1. ZrN in Fm-3m, dissolved Mg, rich limits set by the pure elements or spontaneous vacancies, ignoring other compounds: RPBE on r2SCAN geometries (remark: the same calculation in r2SCAN missed its lab check) equilibrium activation energy of diffusion by Zr vacancies, from its most stable site (Zr-rich) 5.78 eV, equilibrium activation energy of diffusion by Zr vacancies, from its most stable site (N-rich) 3.81 eV
2. pristine Rh(111) slab, band of the O-H stretch of OH bonded to three Rh (one mode per cell) at the reacting site after the step H2O → OH* + H* (H2O dissociates at a bond to H), lateral cell size 1.0 nm²: r2SCAN+rVV10 (remark: the product may have lower forms) mean length of the stretching bonds 0.964 Å, Cartesian force constant between the bond's two atoms (along the bond) 48.8 eV/Å²
3. surface reaction SiClI₂_ads → SiClI_ads + I_ads on CoSi₂(110), Co/Si termination: harmonic transition-state theory on RPBE//rev-vdW-DF2 (remark: the saddle has no imaginary mode on a rigid slab) log10 of the forward rate constant in s⁻¹ (200 °C) 11.7, log10 of the forward rate constant in s⁻¹ (300 °C) 11.9, log10 of the forward rate constant in s⁻¹ (400 °C) 11.9, log10 of the backward rate constant in s⁻¹ (300 °C, per site at unit coverages) 9.6
4. the reactant complex of the gas-phase abstraction Ti(CH3)2Cp2 + OH → Ti(CH2)(CH3)Cp2 + H2O, doublet: ωB97M-V//ωB97X-D3(BJ) (remark: not checked against measurements) enthalpy at 298 K relative to the separated reactants -10.8 kJ/mol
5. HfB₂ in P6/mmm, Ca solute, rich limits from the elemental reference phases or the onset of spontaneous vacancy formation, neglecting secondary compound phases: r2SCAN (remark: this method missed its lab check; may not be converged with the cell's size; this route is in doubt) equilibrium activation energy of diffusion by Hf vacancies, from its most stable site (Hf-rich) 11.28 eV, equilibrium activation energy of diffusion by Hf vacancies, from its most stable site (B-rich) 8.07 eV
6. amorphous GeS₂ network, reaction S-S + HCl → S-Cl + H-S of one molecule with one S-S bond, typical single bond, r = 2.06 Å, attacked S (1 S, 1 Ge), leaving S (1 S, 1 Ge, 94° to the bond): transition-state theory on r2SCAN+rVV10 (remark: not checked against measurements; a learned potential made the glass; no tunnelling or back reaction) log10 of the prefactor in s⁻¹ (including the zero-point term, 900 °C) 11.8
7. GaN, complex formed by a fluorine-on-nitrogen substitution and a manganese-on-gallium substitution, charge +2, spin 2, about Cs symmetry, nucleus: Ga with 4 N at 1.94 to 1.97 Å, 3.3 Å from the atom with the most spin: DD-PBE0 on HSE06 geometries (remark: the isotropic part lacks core polarization) isotropic ⁶⁹Ga hyperfine coupling a 17.0 MHz, axial ⁶⁹Ga hyperfine coupling b (A∥ = a + 2b) 1.05 MHz
8. non-crystalline In–Ga–Zn oxide with [In]:[Ga]:[Zn] = 3:2:1, O atom (bonded to 1 Ga and 2 Zn at 1.82 to 2.10 Å), melt-quench model no. 3, without defects: LAK on r2SCAN geometries (remark: such values missed their lab check; a learned potential made the glass) quadrupole coupling C_Q of ¹⁷O 4.15 MHz
9. TS for the homogeneous vapor-phase exchange of ligands that converts TiF₄ and Ga(CH₃)₃ into Ti(CH₃)F₃ and Ga(CH₃)₂F, step 1 of the 2-step singlet mechanism: ωB97X-D3(BJ) magnitude of the imaginary frequency 50 cm-1, total Hirshfeld charge on the first reactant's atoms -0.16 e
10. diamond-cubic Ge in Fd-3m, P on Ge's site next to a vacancy of Ge, net spin 0 μB at charge -1 and 1 μB at charge -2: DD-r2SCAN (remark: the spin is unsure; depends on the cell's size) mass-weighted displacement ΔQ between the charge states (-1/-2) 1.75 amu^½ Å, largest displacement of an atom between the charge states (-1/-2) 0.08 Å
11. decomposition of surface-bound SiH₂Cl₂ to surface-bound SiH₂Cl and Cl on Si-terminated PtSi(011) (b < a < c) bearing an Pt precoverage of 17.7 per nm², simulation cell of 1.58 nm² in the surface plane: r2SCAN+rVV10//rev-vdW-DF2 (remark: not checked against measurements; an adsorbed state may be short-lived; it may split as it lands) reaction energy (each species adsorbed separately) -0.82 eV
12. gas-phase dissociative ionization e⁻ + Hf(OMe)4(PMe3) → Hf(OMe)4⁺ + PMe3 + 2 e⁻: ωB97M-V//ωB97X-D3(BJ) (remark: not checked against measurements) thermochemical threshold energy at 0 K 9.61 eV
13. monoclinic HfO2 in P21/c, N on O's site next to Ta on Hf's site, on the O site with 3 Hf neighbours at a mean 2.08 Å, net spin 1 μB at charge +3 and 0 μB at charge +2, in a metastable form at charge +3: r2SCAN (remark: one charge is never the lowest (negative U); the pair isn't bound at some charges; this method missed its lab check) transition level above valence band (+3/+2) 0.60 eV, transition level below conduction band (+3/+2) 3.99 eV
14. 4H-SiC, complex formed by a magnesium-on-silicon substitution and hydrogen at an interstitial site, at the k site of Si, total magnetic moment 1 μ_B for q = 0 and 0 μ_B for q = -1: HISS (remark: such values missed their lab check) vertical emission energy if radiative (electron capture at charge 0) 2.32 eV, vertical photoionization energy (electron release from charge -1) 3.22 eV, vertical emission energy if radiative (hole capture at charge -1) 0.47 eV, vertical photoionization energy (hole release from charge 0) 1.36 eV
15. α-quartz SiO₂ in P3₂21, complex formed by an aluminum-on-silicon substitution and sodium at an interstitial site, charge +1, spin 1/2, about C1 symmetry, nucleus: O with 2 Si at 1.61 to 1.62 Å, 4.97 Å from the atom with the most spin: DD-PBE0 on HSE06 geometries (remark: HSE06, which gave the structure, may spread the hole too far) isotropic ¹⁷O hyperfine coupling a -2.27 MHz, axial ¹⁷O hyperfine coupling b (A∥ = a + 2b) -0.85 MHz, quadrupole coupling eQVzz/h of ¹⁷O -5.49 MHz, net spin on the atom (in its Voronoi cell) 0.004 electrons
16. non-crystalline In–Ga–Zn oxide with [In]:[Ga]:[Zn] = 10:1:1, H on metal at an O vacancy holding two H (charge +2): HSE06 on r2SCAN geometries (remark: such values missed their lab check, which had only other elements; a learned potential made the glass; some sites include a lasting rearrangement of the glass) size of the quadrupole coupling C_Q of ²H (mean over 7 sites) 0.055 MHz, size of the quadrupole coupling C_Q of ²H (lowest of 7 sites) 0.023 MHz, size of the quadrupole coupling C_Q of ²H (highest of 7 sites) 0.077 MHz, scatter (1σ) of the size of the quadrupole coupling C_Q of ²H (over 7 sites) 0.020 MHz
17. amorphous In-Zn mixed oxide with a molar In-to-Zn ratio of 5:1, In atom (bonded to 6 O; 3.01 Å from the defect) at interstitial H (charge -1; as H on metal; nearest metals In at 1.9 Å, In at 1.9 Å, In at 2.3 Å, In at 3.0 Å and Zn at 3.6 Å): HSE06 on r2SCAN geometries (remark: such values missed their lab check, which had only other elements; a learned potential made the glass; usually not the lowest form at this charge) quadrupole coupling C_Q of ¹¹⁵In -161 MHz
18. 2H-WSe₂, complex formed by an oxygen-on-selenium substitution and a tungsten monovacancy, 2H polytype, at the measured lattice, charge -2, C1 but nearly Cs symmetry, local vibrational mode: the 2nd highest of 3, an asymmetric W-O-W stretch: r2SCAN (remark: the ground state's spin is unsure) harmonic wavenumber 464 cm-1, harmonic wavenumber (72-site cell, one k-point) 471 cm-1, harmonic wavenumber (¹⁸O in place of ¹⁶O at the defect's O) 439 cm-1
19. Nb₄N₃ in I4/mmm, Re solute, rich limits from the elemental reference phases or the onset of spontaneous vacancy formation, neglecting secondary compound phases: RPBE on r2SCAN geometries (remark: not checked against measurements; this route is in doubt) equilibrium activation energy of diffusion as an interstitial, from its most stable site (Nb-rich) 7.30 eV, equilibrium activation energy of diffusion as an interstitial, from its most stable site (N-rich) 8.68 eV
20. Mo in Im3̄m, ordered alloy with tellurium at a site fraction x = 1/16 on the molybdenum sublattice, Mo₁₅Te (Pm-3m), neutral cell, [100] uniaxial tension with lateral and shear stresses relaxed: PBEsol (remark: not checked against measurements; earlier instabilities weren't tested) ideal tensile strength (first peak of the true stress) 22.2 GPa, engineering tensile strain at the peak stress 12.5 %, change in the ideal tensile strength from the pure host's -26.2 %
21. the second transition state in the aqueous cleavage of the Si-N bond of SiF3-NHSiH3 (a cluster model of silicon nitride) by water, 6 further explicit waters, in pure water, associative path; at this point: H transfer: B3LYP-D4/C-PCM Si-N distance (bond to the leaving group) 1.799 Å, magnitude of the imaginary frequency 981 cm-1
22. Cl at the coincidence interface of Ru(0001) with β-Si3N4(0001), substituting for Ru 1.0 Å from the interface plane, one solute atom per 1.58 nm², matched at 25:3 surface cells, rotated by 30°, Si3N4 strained by 2.6% and 2.6%: r2SCAN (remark: not checked against measurements; an idealized interface, with no sites tried inside the Si3N4) segregation energy from a substitutional site in bulk Ru (negative if bound) -2.75 eV
23. aqueous-phase Hf–N bond scission by F⁻ in the model cluster HfF₃-NHHf(OH)₃ for the oxidised surface of hafnium nitride, 3 extra explicit H2O, [etchant] = 1 M, incoming ligand coordinates to the metal first: LC-ωPBE-D3(BJ)/SMD//B3LYP-D4 (remark: this method missed its lab check; includes the metal's uptake of water; the metal may hold too few waters; forms with a further bridge, which can be much lower, were left out) Gibbs energy of the reactant complex relative to the separated reactants (25 °C) -162.6 kJ/mol, Gibbs energy of the first transition state relative to the separated reactants (Hf-F forms, 25 °C) -146.9 kJ/mol, Gibbs energy of the intermediate relative to the separated reactants (with the bond whole and a new group other than water on the metal, 25 °C) -235.3 kJ/mol, Gibbs energy of the second transition state relative to the separated reactants (Hf-N breaks, 25 °C) -133.1 kJ/mol, Gibbs energy of the product complex relative to the separated reactants (25 °C) -255.9 kJ/mol
24. isolated system of one neutral hafnium atom and one neutral mercury atom, most stable electronic state found, E = 0 for the dissociated atoms: scalar-relativistic LDA (remark: not checked against measurements; lacks spin-orbit coupling, which matters here) interaction energy (1.1 Å apart) 195.1 eV, interaction energy (1.2 Å apart) 124.8 eV, interaction energy (1.3 Å apart) 80.93 eV, interaction energy (1.4 Å apart) 53.05 eV, interaction energy (1.5 Å apart) 35.04 eV, interaction energy (1.6 Å apart) 23.23 eV
25. unfunctionalized AlN(101̄0), ordered monolayer of the phosphonic acid C4H11O3P (R-PO(OH)2 → RPO3H* + H*, R = butyl, H* on a surface anion), Γ = 4.32 molecules nm⁻², 2/cell: rev-vdW-DF2 (remark: protons moved, so the layer isn't quite the equation's product; the molecules pull a cation off the surface, and may etch it) number of gauche bonds in the tails 0 per cell, mean number of bonds to the surface 3 per molecule, mean bond length from the molecule's O to the surface's Al 1.84 Å
26. hexagonal BN, complex formed by antisite boron on the nitrogen sublattice and a carbon-on-nitrogen substitution, at the measured lattice, charge 0, spin 1/2, about C1 symmetry, nucleus: C with 4 B at 1.50 to 1.87 Å, part of the defect, 1.87 Å from the atom with the most spin: r2SCAN on HSE06 geometries net spin on the atom (in its Voronoi cell) 0.079 electrons
27. surface step Ir(acac)(CO)₂* → Ir(acac)(CO)* + CO* on Al-precovered Ir(211) (4.4 Al/nm²), 1.82 nm² cell, acac: acetylacetonate: optB88-vdW//rev-vdW-DF2 (remark: the same calculation in rev-vdW-DF2 missed its lab check on clean surfaces' barriers; only an estimate, as no saddle converged) energy of the transition state relative to the gas-phase reactant -2.92 eV, energy of the transition state less that on the clean surface, both relative to the gas 1.32 eV
28. atomic Co adsorbed on Co/Si-terminated CoSi(100) precovered with 15.4 Si per nm², simulation cell of 1.56 nm² in the surface plane: rev-vdW-DF2 (remark: this method missed its lab check on clean surfaces; the surface itself rearranges; the layer is metastable) formation energy (against Co(s)) -1.15 eV
29. non-crystalline In–Ga–Zn oxide with [In]:[Ga]:[Zn] = 1:4:1, O atom (bonded to 2 In and 1 Ga at 1.91 to 2.16 Å), melt-quench model no. 3, without defects: r2SCAN with semicore states (remark: such values missed their lab check; a learned potential made the glass) quadrupole coupling C_Q of ¹⁷O 4.69 MHz
30. substitutional Al on the Si site at the Si-terminated CoSi₂(111)/N-terminated WC-type TaN(0001) coincidence interface, 1 solute per 0.86 nm², 7:12 surface unit cell match, twist angle 10.9°, TaN strain -2.2% and -2.2%: r2SCAN (remark: not checked against measurements; an idealized interface, with no sites tried inside the TaN; a lower structure may exist; the clean interface may be only metastable; the conductor would break within itself first; the fracture surfaces are metastable) free-surface segregation energy from a substitutional site in bulk CoSi2 (negative if bound) (solute on the CoSi2 fracture surface) -0.05 eV
31. PtAl₂ in Fm3̄m, tantalum-on-aluminum substitution, rich limits from the elemental reference phases or the onset of spontaneous vacancy formation, neglecting secondary compound phases: optB86b-vdW on r2SCAN geometries (remark: not checked against measurements) solution energy (Pt-rich, Ta from bulk Ta) 0.20 eV, solution energy (Al-rich, Ta from bulk Ta) 1.52 eV
32. AlI₃(ads) → AlI₂(ads) + I(ads) on Al-terminated Al₃Ti(110), N(CH₃)₂-precovered at 3.6 nm⁻², simulation cell of 1.4 nm² in the surface plane: harmonic transition-state theory on r2SCAN+rVV10//rev-vdW-DF2 (remark: the same calculation in rev-vdW-DF2 missed its lab check on clean surfaces' barriers; the barrier may be too high, as the path starts above the reactants' lowest state; the saddle has no imaginary mode on a rigid slab; the layer rearranges into a higher form than its reference, and a lower one may exist; may be too fast, as any rise to the separated fragments isn't counted) log10 of the reaction probability per collision from the gas (300 °C, if the layer doesn't block it) -2.1